First-principles data

compound, space group, case, theory, result
rock-salt PbSe, Fm-3m, N on Se's site, r2SCAN+rVV10, nitrogen Bader net charge at a total defect charge of -1 -1.38 e
adsorbate-free AlAs(110), -, "reaction N (adatom) + As (top layer) → N (top layer) + As (adatom) (incorporation of an adatom), 1.36 nm² cell", r2SCAN+rVV10, Bader charge of N as an adatom -2.03 e